First-principles data

| Crystal | System | Functional | Remark | Number of the slab's bonds left broken between the atoms that remain, after relaxing | N_new, new bonds in the slab between remaining atoms after relaxing |
|---|---|---|---|---|---|
| p(2×2) asymmetric-dimer model of clean Si(100) | one impact of a neutral 50 eV Kr atom, normal incidence, impact parameter 1.79 Å to a topmost Si and 0.84 Å to a second Si 1.4 Å below the top, T = 0 K | r2SCAN molecular dynamics | not checked against measurements; a longer run might end differently; not converged with the k-mesh; one trajectory, not a mean | 18 | 25 |